Computed values

TiTaAlC in P63mc, No. 186
functional: RPBE
remark: doubtful: it includes the strain energy of another functional's geometry
energy relative to the P-3m1 order with 0% unlike pairs: -34.23 meV/atom